1. monoclinic HfO2 (-111) surface after fluorination (18.3 × 10¹⁴ F atoms/cm²), surface Hf atom (bonded to 4 F and 4 O; 2.2 Å below the adsorbate-free surface's top heavy atom) beside intact adsorbed PH3, surface coverage 0.76 nm⁻²: PBEsol ΔSCF on r2SCAN+rVV10 geometries (remark: its lab check passed, but had no case like this; the surface is metastable, as it has a lower form; a bond of the surface opens; less sure for a transition metal in a compound) Hf 4f7/2 BE shift from the substrate signal 0.95 eV